Compound & Space group & System & Functional & Remark & Result \\
\hline
α-Ga2O3 (R-3c) with Sn on 1.56% of the Ga sites (6.5×10²⁰ cm⁻³) & - & periodic array of neutral dopants, at the undoped r2SCAN lattice, no spin-orbit coupling & LAK on r2SCAN geometries & not checked against measurements & Fermi level above the conduction band edge 0.851 eV \\
amorphous In-Ga-Zn-O (In:Ga:Zn = 2:3:1) & - & O atom (neighbours Ga at 1.84 Å (which has 4 O), Zn at 1.90 Å (4 O), In at 2.05 Å (3 O); 2.58 Å from the defect) at an O vacancy holding one H (charge -1; as H on metal; the missing O was bonded to 3 In; nearest metals In at 1.8 Å, In at 2.3 Å, In at 2.5 Å, Zn at 2.9 Å and Ga at 3.0 Å) & DFT-r2SCAN & not checked against measurements; a learned potential made the glass; metals trap two of the electrons, and in HSE06 such forms are almost never as stable as charge +1; without the cell's charged background, about 0.2 eV higher per unit of positive charge; with the core hole its sign may differ & initial-state O 1s binding-energy shift (relative to its element's mean in the defect-free film) -0.25 eV; initial-state O 1s binding-energy shift (relative to the same atom without the defect) 0.41 eV \\
Al$_{3}$InP$_{4}$ & P$\bar{4}$3m, #215 & Hf on the Al site (HfAl), ordered phase of the alloy & DD-RSH-CAM & - & distance from the Hf atom to its nearest neighbour, P (charge +1) 2.52 Å; displacement of the Hf atom from the lattice site (charge +1) 0.01 Å; distance from the Hf atom to its nearest neighbour, P (charge 0) 2.53 Å; displacement of the Hf atom from the lattice site (charge 0) 0.01 Å \\
Ga$_{2}$O$_{3}$ (amorphous) & - & O atom (bonded to 3 Ga; 2.66 Å from the defect) at an O vacancy with one H 2.1 Å away (charge -1; as H on metal; the missing O was bonded to 3 Ga; the metals nearest to the vacant site are Ga at 1.4 Å, Ga at 1.6 Å, Ga at 2.2 Å, Ga at 3.2 Å and Ga at 3.6 Å) & HSE06 on r2SCAN geometries & such values missed their lab check; a learned potential made the glass; metals trap two of the electrons & quadrupole coupling C_Q of ¹⁷O 5.52 MHz \\